## PF3 (space group Ama2), +1.5% biaxial strain in the (100) plane
r²SCAN+D3(BJ) results
remark: doubtful
hole mass (harmonic mean over directions): 5.918 m_e

## SrMg2PbTe4 (space group P2/m)
PBEsol results
remark: doubtful
hole mass (harmonic mean over directions): 0.337 m_e

## AgYSe₂ (space group C2/m, No. 12), lattice parameters set to YAgS₂ values
r2SCAN results
hole mass (harmonic mean over directions): 0.388 m_e

## PdBa₂Se (space group R-3m, No. 166)
LDA results
hole mass (harmonic mean over directions): 0.283 m_e
shear modulus (Hill average): 17.16 GPa
Young's modulus (Hill average): 45.17 GPa
elastic constant C11: 62.58 GPa
elastic constant C12: 25.13 GPa

## cubic TaPb₂ScO₆, at 3 GPa
MVS results
hole mass (harmonic mean over directions): 0.457 m_e

## ZnCd₅S₃Te₃ (space group Cm, No. 8)
PBEsol results
hole mass (harmonic mean over directions): 0.203 m_e

## 3R-GaAgO₂, +1.6% [0001] uniaxial strain
LDA results
remark: doubtful
hole mass (harmonic mean over directions): 0.612 m_e

## CsGeBiI₆ (space group P-31c, No. 163)
TASK results
hole mass (harmonic mean over directions): 8.946 m_e